{"compound": "(Br3)(AsF6)", "space_group": "P-1", "method": "HSE06", "theoretical energy gap [eV]": 3.05}
{"compound": "cubic Cd₆RhO₈ (cadmium rhodium oxide)", "space_group": "Fm3̄m", "method": "r²SCAN", "theoretical energy gap [eV]": 0.00}
{"compound": "cubic RbK₂MnH₆ (rubidium potassium manganese hydride)", "space_group": "Fm3̄m", "method": "HSE06", "theoretical energy gap [eV]": 2.37}
{"compound": "monoclinic Sr₃Co₂TaO₉ (strontium cobalt tantalum oxide)", "space_group": "C2", "method": "HSE06", "theoretical energy gap [eV]": 1.24}
{"compound": "cubic KFr₂SbI₆", "space_group": "Fm3̄m", "method": "HSE06", "theoretical energy gap [eV]": 2.97}
{"compound": "trigonal V₄MoMn intermetallic", "space_group": "P3̄m1", "method": "r²SCAN", "theoretical energy gap [eV]": 0.00}
{"compound": "monoclinic K₂HoScTe₄ (potassium holmium scandium telluride)", "space_group": "P2/m", "method": "HSE06", "remark": "4f levels left out", "theoretical energy gap [eV]": 1.70}
{"compound": "tetragonal NaBiPd₂F₈ (sodium bismuth palladium fluoride)", "space_group": "I422", "method": "HSE06", "theoretical energy gap [eV]": 3.21}
{"compound": "tetragonal beryllium diphosphide (BeP₂)", "space_group": "P4₁2₁2", "method": "HSE06", "theoretical energy gap [eV]": 2.10}
{"compound": "monoclinic Tl₂USnTe₄ (thallium uranium tin telluride)", "space_group": "P2/m", "method": "HSE06", "theoretical energy gap [eV]": 0.77}
{"compound": "monoclinic Ba₃ErNp₂O₉ (barium erbium neptunium oxide)", "space_group": "Cm", "method": "HSE06", "remark": "4f levels left out", "theoretical energy gap [eV]": 2.55}
{"compound": "triclinic RbLiCuBr₄ (rubidium lithium copper bromide)", "space_group": "P1̄", "method": "HSE06", "theoretical energy gap [eV]": 2.07}